First-principles data

Compound; Space group; Theory; Remark; Pugh ratio (K/G); P-wave velocity V_P [km s⁻¹]; Transverse wave speed c_T [km s⁻¹]; Average speed of sound [km s⁻¹]; Debye temperature (Θ_D) [K]; Minimum phonon thermal conductivity [W/(m K)]
Hf4Mn3Rh; P2/m; r²SCAN; metallic, and in good metals electrons carry most of the heat; 2.23; 3.85; 2.04; 2.28; 261; 0.65
Au2GeP2; C2/m; r²SCAN; metallic, and in good metals electrons carry most of the heat; 4.35; 3.67; 1.54; 1.74; 193; 0.52
CuVO(SeO3)2; P21/c; r²SCAN+rVV10; -; 1.61; 4.12; 2.41; 2.67; 338; 0.90
Mn4InGeC2; P-6m2; r²SCAN; metallic, and in good metals electrons carry most of the heat; 1.52; 5.93; 3.51; 3.89; 504; 1.4
LaAgF4; P4/mmm; r²SCAN; -; 3.11; 4.35; 2.06; 2.32; 275; 0.74
Pu2F5; C2/c; r²SCAN; -; 2.40; 3.87; 2.00; 2.24; 272; 0.73
Ta3NbIn2C2; P3m1; r²SCAN; metallic, and in good metals electrons carry most of the heat; 1.67; 5.27; 3.04; 3.38; 402; 1.0
Co2Sb3; R-3c; r²SCAN; metallic, and in good metals electrons carry most of the heat; 1.93; 4.73; 2.62; 2.92; 325; 0.78
LaTi2Pt2; I4/mmm; r²SCAN; metallic, and in good metals electrons carry most of the heat; 3.25; 4.24; 1.98; 2.23; 242; 0.60
CuRhIrS4; Imma; r²SCAN; metallic, and in good metals electrons carry most of the heat; 2.62; 5.21; 2.62; 2.94; 341; 0.88
C2H12Fe2N2O10P2; P21/c; r²SCAN+U+rVV10; -; 2.23; 6.02; 3.19; 3.57; 523; 1.7
Cs6InAs3; P21/m; r²SCAN+rVV10; -; 1.79; 2.51; 1.42; 1.58; 139; 0.26
Fe5Pd; Cmmm; r²SCAN; metallic, and in good metals electrons carry most of the heat; 3.05; 5.45; 2.60; 2.93; 375; 1.1
Ti3O3N2; Cm; r²SCAN; -; 2.20; 8.93; 4.75; 5.30; 700; 2.0
Tl2Ra3O5Cl2; I4/mmm; r²SCAN; metallic, and in good metals electrons carry most of the heat; 2.46; 3.51; 1.80; 2.02; 217; 0.52
La2ScAl2; P4/mbm; r²SCAN; metallic, and in good metals electrons carry most of the heat; 1.83; 4.46; 2.51; 2.79; 271; 0.56